A surface Si atom (bonded to 3 O, and to F of the adsorbate; 1.2 Å below the adsorbate-free surface's top heavy atom) beside reacted BF3 (split into BF2 (on O) and F (on Si)) on amorphous SiO2 with 4.1 OH per nm² (coverage 0.69 per nm²) was studied in HSE06 ΔSCF on r2SCAN+rVV10 geometries (remark: its lab check passed, but had no case like this; one small patch, and a learned potential made the glass; the surface is metastable, as it has a lower form; other products may be lower), where its Si 2p3/2 core-level binding energy (CLBE, from the surface's pre-adsorption vacuum level, aligned to one measured peak) equals 109.71 eV and its silicon 2p3/2 core-electron binding energy shift (ΔCEBE) from the same level in the substrate equals 0.79 eV.
A surface Si atom (bonded to 3 Si, and to Cl of the adsorbate; 0.6 Å below the adsorbate-free surface's top heavy atom) beside intact adsorbed SiMe2Cl2 on clean Si(100)-p(2×2) with buckled dimers (coverage 0.85 per nm²) was studied in PBEsol ΔSCF on r2SCAN+rVV10 geometries (remark: its lab check passed, but had no case like this; at best metastable, as a reacted form is lower), where its Si 2p3/2 core-level binding energy (CLBE, from the surface's pre-adsorption vacuum level, aligned to one measured peak) equals 105.04 eV and its silicon 2p3/2 core-electron binding energy shift (ΔCEBE) from the same level in the substrate equals 0.70 eV.
A surface Si atom (bonded to 3 N, and to C of the adsorbate; 0.2 Å below the adsorbate-free surface's top heavy atom; Si-N 1.72 to 1.81 Å, Si-adsorbate C 1.86 Å) beside reacted SiMe3(NMe2) (split into C4H11NSi (on N and Si), H (on N) and CH3 (on Si)) on bare β-Si3N4(0001) (coverage 0.67 per nm²) was studied in r2SCAN ΔSCF on r2SCAN+rVV10 geometries (remark: its lab check passed, but had no case like this; the surface is metastable, as it has a lower form; other products may be lower), where its Si 2p3/2 core-level binding energy (CLBE, from the surface's pre-adsorption vacuum level, aligned to one measured peak) equals 107.10 eV, its silicon 2p3/2 core-electron binding energy shift (ΔCEBE) from the same level in the substrate equals 0.29 eV, its initial-state term of ΔE<sub>B</sub>(Si 2p3/2) relative to the substrate line equals 0.27 eV and its final-state contribution to the Si 2p3/2 core-level shift relative to the substrate peak equals 0.02 eV.
A surface Si atom (bonded to 3 Ge, and to Hf of the adsorbate; level with the adsorbate-free surface's top heavy atom) beside the adsorbed product of the step Si-H* + HfCl4 → Si-HfCl3* + HCl on H/Si<sub>0.5</sub>Ge<sub>0.5</sub>(100)-(2×1) with two H per dimer, one on each atom (coverage 0.82 per nm²) was studied in PBEsol ΔSCF on r2SCAN+rVV10 geometries (remark: its lab check passed, but had no case like this; one random arrangement of the alloy; the product may have lower forms), where its Si 2p3/2 core-level binding energy (CLBE, from the surface's pre-adsorption vacuum level, aligned to one measured peak) equals 103.82 eV and its silicon 2p3/2 core-electron binding energy shift (ΔCEBE) from the same level in the substrate equals -0.27 eV.
Within RPBE ΔSCF on r2SCAN+rVV10 geometries, a Si atom (in C2H6Si; bonded to 2 C, and to 2 Ru of the surface) of reacted SiMe3Cl (split into C2H6Si (on Ru), CH3 (on Ru) and Cl (on Al and Ru)) on clean RuAl(110) (coverage 1.00 per nm²) (remark: its lab check passed, but had no case like this; other products may be lower) is found to have a Si 2p3/2 core-level binding energy relative to E<sub>F</sub> (calibrated against one experimental peak) of 99.17 eV.
A surface Si atom (bonded to 3 Co and 3 Si, and to O of the adsorbate; 0.1 Å below the adsorbate-free surface's top heavy atom) beside intact adsorbed EtCOOH on clean Si-Co-Si trilayer-terminated CoSi<sub>2</sub>(111) (coverage 0.91 per nm²) was studied in PBEsol ΔSCF on r2SCAN+rVV10 geometries (remark: its lab check passed, but had no case like this; at best metastable, as a reacted form is lower), where its Si 2p3/2 core-level binding energy relative to E<sub>F</sub> (calibrated against one experimental peak) equals 99.88 eV and its silicon 2p3/2 core-electron binding energy shift (ΔCEBE) from the same level in the substrate equals 0.30 eV.
A Si atom (in C3H9Si; bonded to 3 C, and to O of the surface) of the adsorbed product of the step SiMe3(NMe2) → SiMe3* + NMe2* on bare monoclinic HfO2(-111) (coverage 0.76 per nm²) was studied in PBEsol ΔSCF on r2SCAN+rVV10 geometries (remark: its lab check passed, but had no case like this; the product may have lower forms), where its Si 2p3/2 core-level binding energy (CLBE, from the surface's pre-adsorption vacuum level, aligned to one measured peak) equals 106.01 eV.
A Si atom (in C4H12NSi; bonded to N and 2 C, and to O of the surface) of reacted SiMe3(NMe2) (split into C4H12NSi (on Ir and O) and CH3 (on O)) on Ir(111) with a quarter monolayer of O adsorbed at fcc hollows in a (2×2) pattern (coverage 0.98 per nm²) was studied in r2SCAN ΔSCF on r2SCAN+rVV10 geometries (remark: its lab check passed, but had no case like this; other products may be lower), where its Si 2p3/2 core-level binding energy relative to E<sub>F</sub> (calibrated against one experimental peak) equals 101.67 eV.
A Si atom (in Cl2Si2; bonded to Cl and Si, and to 2 Si and 2 Ti of the surface; one of 2 alike) of reacted Si2Cl6 (split into Cl2Si2 (on Si and Ti), 3 × Cl (on Ti) and Cl (on Si and Ti)) on bare C54-TiSi2(001) (coverage 0.64 per nm²) was studied in r2SCAN ΔSCF on r2SCAN+rVV10 geometries (remark: its lab check passed, but had no case like this; the thin slab distorts; the surface is metastable, as it has a lower form; other products may be lower), where its Si 2p3/2 core-level binding energy relative to E<sub>F</sub> (calibrated against one experimental peak) equals 99.78 eV, its silicon 2p3/2 core-electron binding energy shift (ΔCEBE) from the same level in the substrate equals 0.81 eV, its initial-state term of ΔE<sub>B</sub>(Si 2p3/2) relative to the substrate line equals 0.78 eV and its final-state contribution to the Si 2p3/2 core-level shift relative to the substrate peak equals 0.03 eV.
Within PBEsol ΔSCF on r2SCAN+rVV10 geometries, a Si atom (in Cl2Si; bonded to 2 Cl, and to 4 W of the surface) of reacted Si2Cl6 (split into ClSi (on W), Cl2Si (on W) and 3 × Cl (on W)) on pristine tungsten (110) substrate (coverage 0.88 per nm²) (remark: its lab check passed, but had no case like this; other products may be lower) is found to have a Si 2p3/2 core-level binding energy relative to E<sub>F</sub> (calibrated against one experimental peak) of 100.25 eV.
Within RPBE ΔSCF on r2SCAN+rVV10 geometries, a Si atom (in F3Si; bonded to 3 F, and to Si of the surface) of reacted SiF4 (split into F3Si (on Si) and F (on Si)) on bare NiSi(010), in the setting Pnma, whose b is the shortest axis (coverage 0.89 per nm²) (remark: its lab check passed, but had no case like this; the thin slab distorts; the surface is metastable, as it has a lower form; other products may be lower) is found to have a Si 2p3/2 core-level binding energy relative to E<sub>F</sub> (calibrated against one experimental peak) of 102.17 eV and a silicon 2p3/2 core-electron binding energy shift (ΔCEBE) from the same level in the substrate of 2.49 eV.
Within PBEsol ΔSCF on r2SCAN+rVV10 geometries, a Si atom (in SiH3; bonded to 3 H, and to O of the surface) of reacted SiH4 (split into SiH3 (on O) and H (on Al)) on bare amorphous Al<sub>2</sub>O<sub>3</sub> substrate (coverage 0.90 per nm²) (remark: its lab check passed, but had no case like this; one small patch, and a learned potential made the glass; other products may be lower) is found to have a Si 2p3/2 core-level binding energy (CLBE, from the surface's pre-adsorption vacuum level, aligned to one measured peak) of 107.24 eV.
Within r2SCAN ΔSCF on r2SCAN+rVV10 geometries, a Si atom (bonded to 3 H, and to 2 Ni of the surface; one of 2 alike) of intact adsorbed Si2H6 on clean NiAl(110) (coverage 1.08 per nm²) (remark: its lab check passed, but had no case like this; partly dissociated, with a bond stretched by over 18%) is found to have a Si 2p3/2 core-level binding energy relative to E<sub>F</sub> (calibrated against one experimental peak) of 99.86 eV.
Within RPBE ΔSCF on r2SCAN+rVV10 geometries, a Si atom (in C3H7Cl2Si; bonded to C and 2 Cl, and to 2 Cu of the surface) of reacted Si(nPr)Cl3 (split into C3H7Cl2Si (on Cu) and Cl (on Cu)) on pristine copper (111) substrate (coverage 1.14 per nm²) (remark: its lab check passed, but had no case like this; other products may be lower) is found to have a Si 2p3/2 core-level binding energy relative to E<sub>F</sub> (calibrated against one experimental peak) of 100.87 eV.
Within HSE06 ΔSCF on r2SCAN+rVV10 geometries, a Si atom (in Cl2HSi; bonded to H and 2 Cl, and to Ge of the surface) of reacted SiHCl3 (split into Cl2HSi (on Ge) and Cl (on Ge)) on clean Ge(100)-p(2×2) with buckled dimers (coverage 0.78 per nm²) (remark: its lab check passed, but had no case like this; other products may be lower) is found to have a Si 2p3/2 core-level binding energy (CLBE, from the surface's pre-adsorption vacuum level, aligned to one measured peak) of 106.52 eV.